First-principles data

| formula | case | functional | remark | +3/+2 trap level above the valence band edge of amorphous ZrO<sub>2</sub> [eV] |
|---|---|---|---|---|
| an O vacancy with added H near the interface of amorphous ZrO2 on amorphous Al2O3 | 5.4 Å into the amorphous ZrO2 from interface 1 | HSE06 | one site in one model; a metastable level; the passivant doesn't stay bonded at the defect; includes a wider rearrangement of the stack; this method missed its lab check | 4.05 |